Calculated properties

HfWFe2(110) surface (#123), 8.5 Å thick film; PBEsol (remark: doubtful); surface energy: 2.37 J/m2